Calculated properties

Crystal, Symmetry, Functional, Reflectance contrast between polarisations at 633 nm [points], Average interband ε2 from 800 to 2500 nm, Average 700–1350 nm optical absorption per particle volume for a small spherical nanoparticle in water [μm² per μm³], Average 400–700 nm optical absorption per particle volume for a small spherical nanoparticle in water [μm² per μm³]
Lu2Sc3O7, C2/m, DFT (r2SCAN), 29, 2.5, 18.5, 7.1